## InGaZnO4 in the amorphous state, O atom (neighbours Ga at 1.82 Å (which has 4 O), Zn at 1.97 Å (3 O), In at 2.09 Å (5 O); 2.41 Å from the defect) at an O vacancy (charge 0; the missing O was bonded to 1 In, 1 Ga and 1 Zn; nearest metals Zn at 1.7 Å, Ga at 1.7 Å, In at 2.5 Å, Ga at 2.6 Å and In at 2.9 Å), broadened by 1 eV, energy scale aligned to the experimental peak of ZnO
r2SCAN with half a core hole results
remark: such values missed their lab check; a learned potential made the glass; includes a lasting rearrangement of the glass
oxygen K-edge photoabsorption onset (defined by σ reaching 0.25 Mb): 531.81 eV
center of mass of the O K-edge XAS spectrum between 528 and 548 eV: 538.72 eV
O K-edge XAS peak position (1st of 2 peaks): 535.7 eV
O K-edge absorption peak energy (2nd of 2 peaks): 545.6 eV